Computed values

a shorted capacitor of polar (Pca21) Hf0.5Zr0.5O2 (001) between Ta-ended TaN(111) electrodes, 8 cation planes thick, ordered alloy, rock-salt TaN strained to fit the film, abrupt single-domain model, polarization counted from cubic fluorite, with 1/2 H added for each outermost cation at its top interface, polarized away from the top interface, at the interface that the polarization points away from by r2SCAN+rVV10 (remark: not checked against measurements) → areal number density of film Hf to electrode Ta contacts 12.6 per nm², smallest interatomic separation between film-side Hf and electrode-side Ta 3.03 Å, mean separation of film Hf and electrode Ta atoms in contact across the interface 3.45 Å, areal number density of film Zr to electrode Ta contacts 13.9 per nm², smallest interatomic separation between film-side Zr and electrode-side Ta 3.05 Å, mean separation of film Zr and electrode Ta atoms in contact across the interface 3.58 Å